PET-OMat-S (machine-learned potential) run on CaF2-type CoSi2, +1% [111] uniaxial strain finished: E_strain = 0.819 meV/atom, uniaxial stress (+ tensile, − compressive) = 1.956 GPa
PET-OMAD-S (machine-learned potential) run on SrPbAsI in Pmm2, at 1 GPa finished: volume per atom = 43 Å³/atom
DFT-PBEsol run on monoclinic Mn3SSe2 in C2/m, (010)-plane biaxial strain: +4.5%, cell clamped out of plane finished: average nearest-neighbor distance ⟨dNN⟩ = 2.620 Å, shortest S–X distance (X in the first shell) = 2.567 Å, maximum distance from S to its first-shell neighbors = 2.722 Å
PET-OMat-S (machine-learned potential) run on tetragonal Fe3Co3Cd2C2 in P4mm finished: Hill shear modulus = 79.91 GPa, VRH-averaged elastic modulus E = 208.0 GPa, elastic tensor component C11 = 308.1 GPa, elastic tensor component C12 = 112.6 GPa, elastic tensor component C13 = 107.1 GPa, elastic tensor component C33 = 304.9 GPa
r2SCAN+rVV10 run on trigonal HfO2 in P-3m1 (remark: without LO-TO splitting) finished: top zone-centre optical mode = 569 cm-1 [expt.: HfO2 (monoclinic, P21/c): highest zone-centre phonon 774 cm⁻¹ (highest Raman-active mode, Raman spectroscopy)]
PBEsol+D3(BJ) run on rutile GeO2 in P42/mnm finished: min. optical phonon freq. at Γ (imag. as negative) = 135.3 cm-1
DFT-PBE run on monoclinic Al2B3N5 in Cm, (001) biaxial strain, ε = -1.5% finished: a-axis length = 5.693 Å, cell length b = 2.631 Å, cell length c = 11.65 Å, calculated density = 2.977 g cm⁻³, average nearest-neighbor distance ⟨dNN⟩ = 1.556 Å, shortest N–X distance (X in the first shell) = 1.477 Å
DFT (LDA) run on hexagonal MoRu in P-6m2, (0001) biaxial strain, ε = +2.4% finished: DOS within ~0.2 eV of EF = 1.061 states/eV per atom, mean Fermi speed = 4.556 10⁵ m/s, E_strain = 28.75 meV/atom, average of the two in-plane principal stresses (tension taken as positive) = 13.14 GPa